Calculated properties

We ran HSE03 on a slab cut parallel to the (110) plane of Ru3Sc4Si (roughly 9 angstroms thick, using the ordered phase's crystallographic axes, outermost ruthenium atoms replaced by iridium) (remark: doubtful) and found that its electronic density of states near the Fermi level (within about 0.2 eV) is 0.528 states/eV per atom.
When the (010) surface of V3W3Mo (P-1) (12.6 Å film) is calculated with HSE06, the electronic density of states near the Fermi level (within about 0.2 eV) is 0.585 states/eV per atom.
When tetragonal W12Al2Nb (I4/m, No. 87) is calculated with PBEsol, the average volume per atom is 15.7 Å3/atom.
We ran r2SCAN+SOC on the (001) facet of tetragonal Ni4Cr (I4/m, No. 87) (film thickness 3.4 Å) and found that its net magnetic moment μ is 1.45 μB/atom.
When Pb on the Pd site in hexagonal PdTiGe (P-62m, No. 189) (1 of 9 replaced) is calculated with PBEsol, the substitution energy is 3.43 eV.
When rhombohedral Ir4Zr3 (R-3, No. 148) is calculated with HSE12s, the electronic density of states near the Fermi level (within about 0.4 eV) is 0.479 states/eV per atom.
When a neutral O vacancy defect (next to 1 Mn and 1 Nb) in trigonal barium manganese niobate (P-3m1, No. 164) (30 atoms per supercell, pure elements as reference) is calculated with PBEsol, the formation enthalpy is 5.42 eV.
We ran r2SCAN+SOC on the (101) surface of Ca3Ag2Zn (P4/mmm) (6.9 Å film) and found that its work function φ is 3.09 eV.